Computed values

PBEsol run on CuNiSbS3 (space group P212121) finished: volume per atom = 17.8 Å³/atom
PBEsol run on CoTi₂N₂ (space group No. 139) (remark: doubtful) finished: largest atomic spin magnetic moment = 0.631 Bohr magnetons
PBEsol run on L21 SnCuNi₂, ε_[110] = +3%, uniaxial finished: D(E) averaged from about 0.2 eV below to about 0.2 eV above EF = 0.564 states/eV per atom, average Fermi velocity = 5.822 10⁵ m/s, strain energy per atom = 1.097 meV per atom, uniaxial stress (+ tensile, − compressive) = 1.141 GPa
r2SCAN run on MgScAlTe4 (space group I-4) finished: K0 = 25 GPa
r2SCAN run on Ga₄ZnNi₃Sr₂ (space group No. 115) finished: D(E) averaged from about 0.2 eV below to about 0.2 eV above EF = 0.624 states/eV per atom, modulus of rigidity (Hill average) = 25.57 GPa, VRH Young's modulus = 69.35 GPa, stiffness matrix element C11 = 129.2 GPa, stiffness matrix element C12 = 36.85 GPa, stiffness matrix element C13 = 73.63 GPa
PBEsol run on CdAg₃ (space group No. 221), keeping the Ag₃In lattice finished: K0 = 95 GPa
PBEsol run on Co₂Cu₂Ru₃ (space group No. 12) finished: volume per atom = 12.1 Å³/atom
PBEsol run on Sr3CaO12 (space group C2), +3.6% shear strain between [010] and [001] finished: directionally averaged hole effective mass (harmonic mean) = 2.191 m_e, strain energy per atom = 0.971 meV per atom, shear stress = 0.643 GPa